We ran r²SCAN on an O atom (neighbours Zn at 1.86 Å (which has 4 O), Zn at 2.01 Å (5 O), In at 2.12 Å (5 O), In at 2.27 Å (5 O); 2.72 Å from the defect) at an O vacancy (charge 0; the missing O was bonded to 2 In and 2 Zn; nearest metals In at 1.6 Å, Zn at 1.9 Å, In at 2.2 Å, Zn at 2.7 Å and In at 3.8 Å) in amorphous In-Zn mixed oxide with a molar In-to-Zn ratio of 5:1 (remark: such values missed their lab check; a learned potential made the glass; it may ionize in a larger cell) and found that its ¹⁷O quadrupolar coupling constant C_Q is 1.15 MHz and its EFG asymmetry parameter η is 0.38.
When adsorbed O2 on β-Si3N4(0001) terminated with 6.0 Cl plus 6.0 NH per nm² (molecular adsorption, coverage 0.67 nm⁻²) is calculated with r2SCAN+rVV10, the total Bader charge summed over the adsorbate atoms, net of nuclear charge is -0.01 e, the adsorbate-induced shift of the vacuum level is -0.01 eV and the adsorbate spin magnetic moment from Hirshfeld partitioning (absolute value) is 1.99 μ_B.
When an O atom (in C2F3O2; bonded to C, and to In of the surface; one of 2 alike) of the adsorbed product of the step OH* + CF3COOH → O2CCF3* + H2O on OH-terminated bixbyite In2O3(111) with a bridging OH density of 3.4 nm⁻² (surface coverage 0.56 nm⁻²) is calculated with HSE06 ΔSCF on r2SCAN+rVV10 geometries (remark: not checked against measurements; the product may have lower forms), the O 1s core-level shift (CLS) from the line of O bound to C in gas-phase CF3COOH is -2.82 eV.
We ran G0W0@ωB97X-D3(BJ)//ωB97X-D3(BJ) on gaseous Mn(OH)2 (name: dihydroxomanganese) (remark: not checked against measurements) and found that its binding energy of occupied level 1, counted from the highest, with levels of like energy grouped is 10.0 eV, its binding energy of occupied level 2, counted from the highest, with levels of like energy grouped is 10.5 eV, its binding energy of occupied level 3, counted from the highest, with levels of like energy grouped is 11.0 eV, its binding energy of occupied level 4, counted from the highest, with levels of like energy grouped is 11.3 eV, its binding energy of occupied level 5, counted from the highest, with levels of like energy grouped is 11.7 eV and its binding energy of occupied level 6, counted from the highest, with levels of like energy grouped is 12.1 eV.